Computed values

Formula; Space group; Case; Method; Remark; Result
amorphous Ga-Zn oxide (Ga:Zn = 5:1); -; "H atom (neighbours Zn at 1.64 Å (which has 4 O), Ga at 1.70 Å (3 O); nearest O at 2.50 and 2.50 Å) at an O vacancy holding one H (charge -1; as H on metal; the missing O was bonded to 2 Ga and 1 Zn; nearest metals Ga at 1.2 Å, Ga at 1.8 Å, Zn at 2.5 Å, Ga at 3.3 Å and Ga at 3.3 Å)"; LAK on r²SCAN geometries; "such values missed their lab check, which had only other elements; a learned potential made the glass; metals trap two of the electrons, and in HSE06 such forms are almost never as stable as charge +1"; "²H QCC (C_Q) 0.088 MHz; electric field gradient asymmetry parameter 0.17"
amorphous oxide of In and Ga in the atomic ratio 1:2; -; 108 O atoms, defect-free quenched configuration #2; r2SCAN; "not checked against measurements; a learned potential made the glass"; "average initial-state O 1s binding energy shift of the 26 atoms coordinated by 3 Ga, relative to the average over all O atoms 0.14 eV; initial-state O 1s BE shift vs. the overall O mean, averaged over the 22 atoms with 2 In and 1 Ga nearest neighbors -0.20 eV; initial-state O 1s BE shift vs. the overall O mean, averaged over the 16 atoms with 2 In and 2 Ga nearest neighbors 0.11 eV; initial-state O 1s BE shift vs. the overall O mean, averaged over the 5 atoms with 3 In and 1 Ga nearest neighbors 0.01 eV; initial-state O 1s BE shift vs. the overall O mean, averaged over the 34 atoms with 1 In and 2 Ga nearest neighbors -0.01 eV"
3-layer stack of BN in Ab Ca Ab stacking; -; sites labeled bottom to top, uppercase for anions, carriers induced equally by top and bottom gates, Fermi-Dirac occupations at 300 K, frozen geometry, potential in the vacuum above minus that below, each extrapolated to midway between the highest and lowest atoms; rev-vdW-DF2 with spin-orbit coupling; the same calculation in r2SCAN+rVV10 missed its lab check; "potential step ΔV at 3×10¹³ cm⁻² hole doping 0.0 mV; potential step ΔV at 1×10¹³ cm⁻² hole doping 0.0 mV; potential step ΔV at 0.3×10¹³ cm⁻² hole doping 0.0 mV; potential step at charge neutrality 0.0 mV"
PbInRh3S2; R-3m; r2SCAN-relaxed structure; r2SCAN; -; "ballistic conductance per unit area across the (0001) plane 0.0959 ×10¹⁵ S/m²; ballistic conductance per unit area across the (10-10) plane 0.184 ×10¹⁵ S/m²; ballistic conductance per unit area across the (11-20) plane 0.183 ×10¹⁵ S/m²; ballistic conductance per unit area across the (10-11) plane 0.179 ×10¹⁵ S/m²"
Sc/Nb co-substituted Pca2₁ ZrO2 (Sc on 6.25% of cation sites, Nb on 6.25% of cation sites); -; unstressed, disorder represented by a single Zr28Sc2Nb2O64 quasirandom cell; r²SCAN+rVV10; -; "mean Bader net atomic charge on scandium 2.13 e; mean Bader net atomic charge on zirconium 2.69 e; mean Bader net atomic charge on niobium 2.88 e; mean Bader net atomic charge on oxygen -1.33 e"
IrSi; Pnma; slip by [010] on (001), between atomic planes 0.80 Å apart, axes b < a < c; RPBE on r²SCAN geometries; not checked against measurements; unstable stacking energy, atoms relaxed only perpendicular to the fault plane 2514 mJ/m²
gaseous Mn(OH)(CO)3; -; name: tricarbonyl(hydroxo)manganese; ωB97M-V//ωB97X-D3(BJ); -; "Mn(3d) character of the hole left by vertical ionisation 74 %; O(2p) character of the hole left by vertical ionisation 16 %; C(2p) character of the hole left by vertical ionisation 8 %; root-mean-square orbital radius r_rms of the electron removed by vertical ionization 1.4 Å"
bare Co(0001); -; ordered monolayer of the alkyne C10H18 (R-C≡CH → RCC* + ½ H2, R = octyl), 3.81 molecules per nm², 1 per cell; rev-vdW-DF2; "this kind of calculation missed its lab check; such tilts were far too large"; chain tilt θ_t away from the perpendicular to the surface 49 degrees